Computed values

| formula | space group | case | functional | remark | result |
|---|---|---|---|---|---|
| Sn2HfF8 | C2/m | sheet, 2 layers | MS-PBEl | - | electron affinity 1.88 eV |
| F4LiV (100) surface | Cmmm | 9.6 Å film | r2SCAN meta-GGA | - | net magnetization 0.33 Bohr magnetons per atom |
| Co2Ir4MoTa | Pm | - | r2SCAN meta-GGA | - | density 17.62 g cm⁻³; average nearest-neighbor distance ⟨d_NN⟩ 2.610 Å; mean Ta–neighbor distance (12 nearest neighbors) 2.702 Å; mean Mo–neighbor distance (12 nearest neighbors) 2.690 Å |
| Cu5Mo | R-3c | neutral V_Cu (next to 10 Cu and 2 Mo), 36-atom cell | r2SCAN meta-GGA | - | mean radial shift ⟨Δr⟩ of the defect's first neighbours (negative if inward) -0.030 Å; largest displacement of a host atom 0.138 Å |
| Al2S2Se | I4_1md | neutral Se_S, 40-atom cell, from the pure elements | PET-MAD-S 1.6 (machine-learned potential) | - | formation enthalpy 0.51 eV |
| CoF6Rh (11-20) surface | R-3 | 9.9 Å film | DFT (PBEsol) | - | calculated band gap 0.00 eV |
| B2Mo2Ta | P4/mbm | C_B, 1 in 12 | DFT (PBEsol) | - | density of states N(E) averaged over approximately E_F ± 0.4 eV 0.479 states/eV per atom |
| As2In4PSb | I-42m | - | DFT-LDA | doubtful: it includes the strain energy of another functional's geometry | enthalpy of formation -0.17 eV/atom |
| orthorhombic LaO4Ta | - | Mo_La, 1 in 4 | DFT (PBEsol) | - | net spin magnetisation per cell 3 μ_B |
| CaPdAgSi2 | - | (100) film, about 10 Å thick, with Cd for the outermost Ag | HSE06 hybrid DFT | - | density of states N(E) averaged over approximately E_F ± 0.2 eV 0.354 states/eV per atom |
| LiO6Pb2Ru | P2_1/c | - | r2SCAN meta-GGA | - | density of states N(E) averaged over approximately E_F ± 0.4 eV 0.195 states/eV per atom; spin polarization ratio near the Fermi energy -10.91 %; maximum atom-resolved spin moment 1.209 μ_B |
| LaMgNO | Pmc2_1 | neutral V_O, 32-atom cell | HSE12s | - | calculated max. energy gap near E_F 1.165 eV; calculated HOMO-LUMO gap 1.165 eV |